DFT results

1. Na2ThSb2 (P-3m1), +0.75% shear strain between [1-100] and [11-20]: r2SCAN+SOC (remark: doubtful) conduction-band effective mass 0.67 m_e
2. CaAg₂Se₂ (P3̄m1, no. 164): GGA-PBEsol conduction-band effective mass 0.08 m_e
3. C₂H₃N (P2₁/c, no. 14), at 1.5 GPa: DFT-LDA conduction-band effective mass 1.39 m_e
4. C₁₈H₄I₄N₄S₄ (P1̄, no. 2): r2SCAN+D3(BJ) (remark: doubtful) conduction-band effective mass 1.97 m_e
5. C₆H₂₂Br₄N₂Sn (P1̄, no. 2), at 4 GPa: r2SCAN+D3(BJ) conduction-band effective mass 1.11 m_e
6. AgIn₄I₅ (R3̄m, no. 166): GGA-PBEsol conduction-band effective mass 0.34 m_e
7. RuO₄ (C2/c, no. 15), +2% biaxial strain in the (001) plane: BEEF-vdW conduction-band effective mass 2.96 m_e
8. Cu2GaVS4 (I-4): WC conduction-band effective mass 1.43 m_e